Calculated properties

When the splitting of molecularly adsorbed I2 into 2 I adatoms on the Si-terminated (112) facet of tetragonal-phase MoSi2 is calculated with rev-vdW-DF2 (remark: the saddle is mainly another motion than the bond's breaking), the I–I distance at the transition state (breaking bond) is 3.10 Å, the magnitude of the TS imaginary frequency with the slab atoms held fixed is 12 cm-1, the net atomic Bader charges summed over the adsorbate in the transition state is -0.54 e and the ZPE correction to Ea,fwd is 0.00 eV.

We ran r2SCAN + a Boltzmann size-effect model on In in I4/mmm ((100) top surface, current along [010], single crystal with fully diffuse surfaces) (remark: not checked against measurements) and found that its 295 K resistivity of a square nanowire, 5 nm × 5 nm cross-section is 25.5 μΩ·cm, its 295 K resistivity of a square nanowire, 10 nm × 10 nm cross-section is 17.3 μΩ·cm and its 295 K resistivity of a square nanowire, 20 nm × 20 nm cross-section is 13.4 μΩ·cm.

When the dissociation of MoO2(NH)Br* into MoO2Br* and NH* on Mo/N-terminated β-Mo2N(001) is calculated with harmonic transition-state theory on rev-vdW-DF2 (remark: this method missed its lab check on barriers), the log10(k_rev/s⁻¹) at 300 °C, per site at unit coverages is 4.1.

We ran PBEsol on monoclinic (P21/c) Hf0.5Zr0.5O2 with S on 3.12% of the anion sites (zero stress, one Hf16Zr16O62S2 special quasirandom structure (SQS)) (remark: not checked against measurements) and found that its relative energy with respect to the ferroelectric Pca2_1 phase is -61.0 meV per formula unit.

We ran r2SCAN on Zn substituting for Al at the Σ3 (112)[1-10] symmetric tilt grain boundary in CsCl-type NiAl (1.24 solute atoms per nm²) and found that its nearest-neighbor Zn-Ni distance (shortest) is 2.46 Å, its nearest-neighbor Zn-Al distance (shortest) is 2.54 Å and its solute-induced expansion normal to the boundary (relative to the clean boundary) is -0.01 Å.

When CaLi2 in Fd-3m, no. 227 (structure optimized with r2SCAN) is calculated with PBEsol + Boltzmann transport with a constant mean free path (remark: not checked against measurements), the transverse orbital magnetoresistance ratio averaged over three axes for field times mean free path of 100 T nm is 4.0 %, the transverse orbital magnetoresistance ratio averaged over three axes for field times mean free path of 1000 T nm is 69 %, the longitudinal orbital MR ratio [ρ(B) − ρ(0)]/ρ(0) at Bℓ = 100 T nm, three-axis mean is 2.3 % and the longitudinal orbital MR ratio [ρ(B) − ρ(0)]/ρ(0) at Bℓ = 1000 T nm, three-axis mean is 34 %.

We ran RPBE//rev-vdW-DF2 on the decomposition SiH2Cl2* → SiHCl2* + H* over Si-terminated PtSi(011), indexed with b < a < c (remark: the reactant is unbound in this method, so this means little) and found that its forward activation barrier from the adsorbed reactant is 0.34 eV.

We ran scalar-relativistic MP2 on an isolated pair of neutral Ti and Hf atoms (lowest electronic state found, relative to the separate atoms) (remark: not checked against measurements; lacks spin-orbit coupling, which matters here; far from CCSD(T), as second order isn't enough) and found that its energy relative to the separated atoms at R = 1.3 Å is 27.13 eV, its energy relative to the separated atoms at R = 1.4 Å is 14.82 eV, its energy relative to the separated atoms at R = 1.5 Å is 7.224 eV and its energy relative to the separated atoms at R = 1.6 Å is 2.575 eV.

When an O atom (bonded to 2 Ga and 1 Zn; 2.92 Å from the defect) at interstitial H (charge +1; as a hydroxyl; nearest metals Ga at 2.4 Å, Zn at 2.4 Å, Ga at 2.6 Å, In at 2.9 Å and Ga at 3.1 Å) in a-InGaZnO (In:Ga:Zn = 1:3:6) is calculated with HSE06 on r2SCAN geometries (remark: such values missed their lab check; a learned potential made the glass), the nuclear quadrupole coupling constant C_Q of ¹⁷O is 4.85 MHz.

When an O atom (bonded to 2 Ga and 1 Zn at 1.80 to 2.02 Å) in a-InGaZnO (In:Ga:Zn = 1:2:1) (melt-quench model no. 3, without defects) is calculated with LAK on r2SCAN geometries (remark: such values missed their lab check; a learned potential made the glass), the nuclear quadrupole coupling constant C_Q of ¹⁷O is 4.64 MHz.

We ran LDA on the intermediate structure of antiparallel bilayer SnS2 halfway between its AbC-AcB and AbC-BaC states (biaxial strain ε = +4%, site order: bottom to top, uppercase = anion) (remark: not checked against measurements) and found that its relative energy ΔE (reference: AbC AcB stacking) is 31.50 meV per unit cell and its interlayer distance between facing atomic planes is 2.831 Å.

When monoclinic (P21/c) Hf0.5Zr0.5O2 with Al on 12.5% of the cation sites and compensating vacancies on 3.12% of the O sites (clamped to the polar phase's (111) plane at +2% biaxial strain, in its own lowest orientation, one quasi-random Hf14Zr14Al4O62 cell) is calculated with PBEsol (remark: not checked against measurements), the shortest lattice parameter of the pseudocubic cell is 4.891 Å, the intermediate edge length of the pseudocubic cell is 5.094 Å and the long-axis lattice parameter of the pseudocubic cell is 5.310 Å.

We ran r2SCAN+rVV10//rev-vdW-DF2 on the reaction Ru(EtCp)* → Ru* + (EtCp)* on Ru(0001) (remark: the same calculation in rev-vdW-DF2 missed its lab check; DFT didn't follow the whole path) and found that its forward activation barrier from the adsorbed reactant is 1.02 eV.

When C_i in diamond cubic Si (defect charge +1, spin magnetic moment 1 μB) is calculated with PBEsol (remark: from a small supercell, whose images affect the defect strongly), the smallest eigenvalue of the on-site force-constant matrix of C is 2.8 eV/Å², the intermediate principal on-site spring constant k_mid of carbon is 24.3 eV/Å² and the on-site force constant of C along the stiffest direction is 27.8 eV/Å².

We ran HSE06 on N_i in 3C-SiC in F-43m, no. 216 (3C polytype, charge +2, spin 1/2, about C2v symmetry, nucleus: C with 4 Si at 1.83 to 1.90 Å, 2.72 Å from the atom with the most spin, mean of 4 alike) and found that its ¹³C isotropic hyperfine parameter a_iso is 7.66 MHz, its axial component b of the carbon-13 hyperfine tensor (A∥ = a + 2b) is 2.29 MHz, its ∫(ρ↑ − ρ↓) dV over the atom's Voronoi cell is 0.018 electrons, its PAW-sphere s spin population of the atom is 0.001 electrons and its spin-up minus spin-down p occupation in the atom's PAW sphere is 0.010 electrons.

We ran vdW-DF2 on AlMe2Cl on the clean (0001) surface of cobalt (1.19 intact molecules per nm²) (remark: partly dissociated, with a bond stretched by over 18%; at best metastable, as a reacted form is lower in r2SCAN+rVV10) and found that its shortest bond from adsorbate Cl to surface Co is 2.50 Å.

We ran r2SCAN-D4//ωB97X-D3(BJ) on gaseous Cu(NHMe) (name: (methylamido)copper) (remark: not checked against measurements) and found that its vertical ionization potential is 7.51 eV, its adiabatic ionisation potential (AIP) is 7.19 eV, its vertical electron affinity EA_v is 0.83 eV, its EA_ad is 0.86 eV and its E(neutral) − E(anion) at the anion's equilibrium geometry is 0.95 eV.

When a Si dangling bond (backed by two Si and one O) near the interface of SiO2 on Si(001) (1.2 Å into the Si from interface 1, total charge 0, reaction: Si• + HCl → Si-Cl + H) is calculated with HISS (remark: one path at one site in one model; the released atom ends up bonded, not free; an end point may not be fully relaxed; not checked against measurements), the reaction energy at infinite separation of reactants and products is 0.15 eV.

When 3-atom Ru cluster on a free-standing MoS2 monolayer with 1/16 of the top-layer S atoms removed (no reaction with the surface) is calculated with PBEsol (remark: the same calculation in r2SCAN+rVV10 missed its lab check), the energy of the heaped or upright form less the flat-lying form is 1.47 eV.

When an O atom (bonded to 2 Ga and 1 Zn; 3.66 Å from the defect) at interstitial H (charge +1; as a hydroxyl; nearest metals Ga at 2.4 Å, Zn at 2.6 Å, Zn at 2.8 Å, Ga at 2.8 Å and In at 3.0 Å) in a-InGaZnO (In:Ga:Zn = 1:1:2) is calculated with r2SCAN (remark: such values missed their lab check; a learned potential made the glass), the nuclear quadrupole coupling constant C_Q of ¹⁷O is -3.99 MHz and the quadrupole asymmetry parameter η is 0.87.

We ran transition-state theory on optB88-vdW//r2SCAN+rVV10 on the reaction MeSH → CH3S* + H* (MeSH = methanethiol) on bare Mo(110) surface (supercell area 1.12 nm², p_gas = 10 Pa) (remark: r2SCAN+rVV10 missed its lab check on sticking probabilities; an upper limit; no saddle was found) and found that its log10 of the fraction of impinging molecules that react at 250 °C is 0.0.

When NH2⁻ formation from Ta(NH2)5 by gas-phase DEA with loss of neutral Ta(NH2)4 is calculated with r2SCAN-D4//ωB97X-D3(BJ) (remark: not checked against measurements), the thermochemical threshold at 0 K is 3.02 eV.

When a 5-layer stack of WSe2 in AbA CaC BcB CaC AcA stacking (stacking written from the bottom layer up, anion sites capitalized) is calculated with r2SCAN+rVV10, the a (constrained to the monolayer lattice constant aML) is 3.303 Å.

When H_i in a-In-Ga-Zn-O (In:Ga:Zn = 3:1:1) (realization no. 6 of the 168-atom cell) is calculated with HISS (remark: a learned potential made the glass; not checked against measurements), the Ec − E(+1/-1) between the ground-state sites of the two charge states (q = -1: hydride only) is -0.80 eV and the depth of the thermodynamic transition level ε(+1/-1) below the CBM, using the most stable site for each charge is -0.32 eV.

When an isolated pair of neutral Sc atoms (lowest electronic state found, relative to the separate atoms) is calculated with scalar-relativistic MP2 (remark: not checked against measurements), the energy relative to the separated atoms at R = 0.25 Å is 5383.6 eV, the energy relative to the separated atoms at R = 0.3 Å is 3536.3 eV, the energy relative to the separated atoms at R = 0.35 Å is 2410.8 eV, the energy relative to the separated atoms at R = 0.4 Å is 1689.3 eV, the energy relative to the separated atoms at R = 0.45 Å is 1219.0 eV and the energy relative to the separated atoms at R = 0.5 Å is 907.1 eV.

When the Ga_Zn-Zn_Ga complex in ZnGaInO4 in P2/m, no. 10 (Ga and Zn ordered in rows, charge +1, spin 1/2, about C1 symmetry, nucleus: In with 6 O at 2.15 to 2.21 Å, 4.68 Å from the atom with the most spin) is calculated with HSE06 (remark: the isotropic part lacks core polarization), the ¹¹⁵In isotropic hyperfine constant is -13.1 MHz and the anisotropic ¹¹⁵In hyperfine interaction constant b (A∥ = a + 2b) is 0.41 MHz.

When V_O in amorphous In-Ga-Zn-O (In:Ga:Zn = 1:4:1 at. ratio) (realization no. 6 of the 174-atom cell) is calculated with HSE06 (remark: a learned potential made the glass; not checked against measurements; the RPA puts such levels lower in energy), the depth of the thermodynamic transition level ε(+2/0) below the CBM, using the most stable site for each charge is 0.28 eV.

We ran RPBE//r2SCAN+rVV10 on the etch reaction ZnF2(s) + 2 CH3OH(g) → Zn(OCH3)2(g) + 2 HF(g) of bulk ZnF2 in P42/mnm (remark: only r2SCAN+rVV10 has a lab check's verdict) and found that its overall reaction energy per removed atom is 2.10 eV.

When gaseous ZnCl(OSiH3) (name: chloro(siloxo)zinc) is calculated with binary-encounter-Bethe (BEB) theory on Hartree-Fock orbitals with an ωB97M-V threshold (remark: not checked against measurements), the total electron impact ionisation cross-section at 12 eV is 0.231 Å², the total electron impact ionisation cross-section at 15 eV is 1.38 Å², the total electron impact ionisation cross-section at 20 eV is 3.90 Å², the total electron impact ionisation cross-section at 30 eV is 7.35 Å², the total electron impact ionisation cross-section at 50 eV is 10.2 Å² and the total electron impact ionisation cross-section at 70 eV is 10.9 Å².

We ran r2SCAN on Na_Ti in tetragonal TiPbO3 in P4mm, no. 99 and found that its r_min(Na–O), charge state q = -1 is 2.19 Å, its Na off-site displacement, q = -1 is 0.11 Å, its r_min(Na–O), charge state q = -3 is 2.19 Å and its Na off-site displacement, q = -3 is 0.14 Å.

When the gas-phase ion-pair formation e⁻ + MoO(acac) → Mo(acac)⁺ + O⁻ + e⁻ (acac: acetylacetonato) is calculated with r2SCAN-D4//ωB97X-D3(BJ) (remark: not checked against measurements; a ground state's spin is unsure), the thermochemical threshold at 0 K is 11.17 eV.

We ran transition-state theory on rev-vdW-DF2//r2SCAN+rVV10 (no better than guessing on published processes) on the initial uptake of HfCl4 after the inhibitor (dimethylamino)trimethylsilane (100 Pa; a layer with a one-molecule gap in each cell wherever it stays) on bare Cu(111) versus β-Si3N4(0001) with 6.0 OH and 6.0 NH per nm² (precursor at 10 Pa) (remark: this method missed its lab check on sticking probabilities; first steps on ideal surfaces, not a film's selectivity; the limits are for a further step that takes 1 s or no time; the slab has a lower form; this approach missed its lab check on selectivity; uptake on hydroxylated Si3N4 is rough) and found that its lower limit of the base-10 logarithm of the rate of uptake on Cu(111) relative to that on hydroxylated Si3N4 at 150 °C is -8.8, its lower limit of the base-10 logarithm of the rate of uptake on Cu(111) relative to that on hydroxylated Si3N4 at 250 °C is -10.2, its lower limit of the base-10 logarithm of the rate of uptake on Cu(111) relative to that on hydroxylated Si3N4 at 350 °C is -7.2, its upper limit of the base-10 logarithm of the rate of uptake on Cu(111) relative to that on hydroxylated Si3N4 at 150 °C is 0.0, its upper limit of the base-10 logarithm of the rate of uptake on Cu(111) relative to that on hydroxylated Si3N4 at 250 °C is 3.8 and its upper limit of the base-10 logarithm of the rate of uptake on Cu(111) relative to that on hydroxylated Si3N4 at 350 °C is 3.8.